DFT results

PBEsol on rescaled r²SCAN geometries predicts that a suspended 1.56 nm diameter [0001]-oriented nanowire of MoP (space group P-6m2, no. 187) (longitudinal transport at 300 K, one 42-atom Mo21P21 unit per period) (remark: not checked against measurements; functionals differ widely on its moments; its moments gain little, and may vanish with more k-points; the k-mesh may miscount a channel) has a Sharvin conductance at a Fermi-level offset of -0.2 eV of 14.9 G₀, a Sharvin conductance at a Fermi-level offset of -0.1 eV of 15.6 G₀, a Sharvin conductance at a Fermi-level offset of +0.1 eV of 10.9 G₀ and a Sharvin conductance at a Fermi-level offset of +0.2 eV of 12.1 G₀.